Calculated properties

## rhombohedral ordered ZnSe0.5Te0.5 (R3m, No. 160), +1.2% isotropic strain within the (0001) plane
DFT-PBEsol results
E_strained − E_unstrained: 1.815 meV/atom

## monoclinic ruthenium nickel germanide (RuNi3Ge4) (Pm, No. 6)
SevenNet-0 (machine-learned potential) results
remark: doubtful: it relaxed to a cell whose proportions differ from the given one's by over 8%
GH: 24.76 GPa
E_Hill: 69.97 GPa
VRH Poisson's ratio: 0.413
vL (polycrystal): 4.464 km s⁻¹
polycrystalline transverse sound velocity: 1.719 km s⁻¹
Debye temperature from elastic wave velocities: 240.5 K

## monoclinic WGeSi (C2/m, No. 12)
r2SCAN+SOC results
remark: doubtful
density of states within about 0.2 eV of the Fermi energy: 0.115 states/eV per atom

## orthorhombic TiNbRu4IrAl3 (Amm2, No. 38), (100) plane strained biaxially by -2.25%, remaining dimensions unchanged
vdW-DF-cx results
remark: doubtful
density of states within about 0.2 eV of the Fermi energy: 0.388 states/eV per atom